Simulation summary

Task: estimate the PBEsol on HSE06 geometries result for interstitial H (charge -1; 1.2 Å into the monoclinic HfO2 from the interface; nearest its centre are H at 0.0 Å, Hf at 2.0 Å and Hf at 2.0 Å) in a stack of amorphous SiO2 with a monoclinic HfO2(001) overlayer (remark: atoms' shifts narrowly missed their lab check; one small model of the interface).
Answer: initial-state O 1s binding-energy shift caused by the defect (one atom 2.6 Å from the defect's centre) -0.19 eV, initial-state O 1s binding-energy shift caused by the defect (one atom 2.7 Å from the defect's centre) -0.24 eV, initial-state Hf 4f binding-energy shift caused by the defect (one atom 2.9 Å from the defect's centre) -0.20 eV, initial-state Hf 4f binding-energy shift caused by the defect (one atom 3.0 Å from the defect's centre) -0.25 eV, initial-state Hf 4f binding-energy shift caused by the defect (one atom 3.2 Å from the defect's centre) -0.30 eV and initial-state O 1s binding-energy shift caused by the defect (one atom 3.7 Å from the defect's centre, the lower in value of 2 sorts there) -0.46 eV

Q: What does PBEsol on HSE06 geometries give for a Si vacancy with added 4 H (charge 0; 1.9 Å into the 4H-SiC from the interface; nearest its centre are H at 1.0 Å, H at 1.0 Å and H at 1.2 Å) in a stack of (11-20) 4H-SiC with a nitrided SiO2 dielectric (remark: atoms' shifts narrowly missed their lab check; one small model of the interface)?
A: The initial-state O 1s binding-energy shift caused by the defect (one atom 3.4 Å from the defect's centre) is 0.13 eV, the initial-state C 1s binding-energy shift caused by the defect (one atom 3.5 Å from the defect's centre) is 0.04 eV, the initial-state O 1s binding-energy shift caused by the defect (one atom 3.9 Å from the defect's centre) is 0.02 eV and the initial-state O 1s binding-energy shift caused by the defect (one atom 4.6 Å from the defect's centre) is 0.12 eV.